PdSe$_{2}$, (11-20) surface slab, about 8 Å thick
functional: DFT-r2SCAN
electronic density of states near the Fermi level (within about 0.2 eV): 0.440 states/eV per atom

Pd$_{4}$Ag (R-3m), neutral missing palladium atom (next to 12 Pd), 35-atom cell, Pd-rich
functional: MS0
remark: doubtful: it includes the strain energy of another functional's geometry
E$_{form}$: 1.31 eV

Cr2Ir (Fd-3m), Cu substituting for Cr, 1 in 16
functional: LAK
electronic density of states near the Fermi level (within about 0.4 eV): 0.731 states/eV per atom

MgZnS$_{2}$ (Cm)
functional: DFT-HSE06
average bond length from Zn to its 4 closest atoms: 2.370 angstrom